[r²SCAN] Rh6RuMg (space group P4/mmm): plasma energy ħω_p = 5.65 eV, v_F,rms = 4.47 ×10⁵ m/s, bulk resistivity × electron mean free path = 7.40 ×10⁻¹⁶ Ω m², lowest plasma frequency ω_p = 4.28 eV, ħω_p (max) = 6.23 eV, product of bulk resistivity and mean free path (ρ_0λ) along the optimal axis = 6.15 ×10⁻¹⁶ Ω m²
[r²SCAN] Cu2Pt3Pd2 (space group C2/m): plasma energy ħω_p = 4.41 eV, v_F,rms = 3.14 ×10⁵ m/s, bulk resistivity × electron mean free path = 9.04 ×10⁻¹⁶ Ω m², lowest plasma frequency ω_p = 3.41 eV, ħω_p (max) = 5.68 eV, product of bulk resistivity and mean free path (ρ_0λ) along the optimal axis = 5.73 ×10⁻¹⁶ Ω m²